BaSnF6 [R-3], (11-20) surface, against: Si by band alignment (HSE06, as a correction to r2SCAN+rVV10) -> HSE06 electron injection barrier from silicon at the most stable face 1.07 eV, energy barrier for hole transfer from silicon at the most stable face with the HSE06 hybrid functional 5.64 eV, lower of the electron and hole barrier heights from silicon calculated with HSE06 1.07 eV
GaVI3 [Cmcm], (010) surface, against: Si by band alignment (HSE06, as a correction to r2SCAN+rVV10) -> HSE06 electron injection barrier from silicon at the most stable face 1.79 eV, energy barrier for hole transfer from silicon at the most stable face with the HSE06 hybrid functional -0.10 eV, lower of the electron and hole barrier heights from silicon calculated with HSE06 -0.10 eV
ZnTi₂O₂(AsO₄)₂(100) [No. 14], against: Si by band alignment (HSE06, as a correction to r2SCAN+rVV10) (remark: about 0.4 eV more on a face of like energy) -> HSE06 electron injection barrier from silicon at the most stable face 0.16 eV, lower of the electron and hole barrier heights from silicon calculated with HSE06 0.16 eV
CsTbTeI₂(101) [No. 62], against: Si by band alignment (HSE06, as a correction to r2SCAN+rVV10) (remark: 4f levels left out) -> HSE06 electron injection barrier from silicon at the most stable face 1.49 eV, energy barrier for hole transfer from silicon at the most stable face with the HSE06 hybrid functional 0.14 eV, lower of the electron and hole barrier heights from silicon calculated with HSE06 0.14 eV
rock-salt NaH(100), against: Si by band alignment (HSE06, as a correction to r2SCAN+rVV10) -> HSE06 electron injection barrier from silicon at the most stable face 4.26 eV, energy barrier for hole transfer from silicon at the most stable face with the HSE06 hybrid functional -0.49 eV, lower of the electron and hole barrier heights from silicon calculated with HSE06 -0.49 eV
GaVI₂Br(010) [No. 63] by band alignment (HSE06, as a correction to r2SCAN+rVV10) (remark: about 0.6 eV more on a face of like energy; the crystal distorts in a learned potential) -> HSE06 electron injection barrier from silicon at the most stable face 0.54 eV
LiCa₂Mg₁₂Ni₄AlO₂₀(010) [No. 8] by band alignment (HSE06, as a correction to r2SCAN+U+rVV10) (remark: from the mean of two faces 0.8 eV apart) -> HSE06 electron injection barrier from silicon at the most stable face 3.69 eV, energy barrier for hole transfer from silicon at the most stable face with the HSE06 hybrid functional 0.02 eV, lower of the electron and hole barrier heights from silicon calculated with HSE06 0.02 eV
MgTi₂O₂(AsO₄)₂(100) [No. 14], against: Si by band alignment (HSE06, as a correction to r2SCAN+rVV10) -> HSE06 electron injection barrier from silicon at the most stable face -0.05 eV, energy barrier for hole transfer from silicon at the most stable face with the HSE06 hybrid functional 4.04 eV, lower of the electron and hole barrier heights from silicon calculated with HSE06 -0.05 eV
Ba₆WH₆O₆(0001) [No. 148], against: Si by band alignment (HSE06, as a correction to r2SCAN+rVV10) -> HSE06 electron injection barrier from silicon at the most stable face 2.25 eV, energy barrier for hole transfer from silicon at the most stable face with the HSE06 hybrid functional -0.24 eV, lower of the electron and hole barrier heights from silicon calculated with HSE06 -0.24 eV
KTbCl₄(211) [No. 125], against: Si by band alignment (HSE06, as a correction to r2SCAN+rVV10) (remark: about 0.4 eV more on a face of like energy; 4f levels left out) -> HSE06 electron injection barrier from silicon at the most stable face 1.10 eV, lower of the electron and hole barrier heights from silicon calculated with HSE06 1.10 eV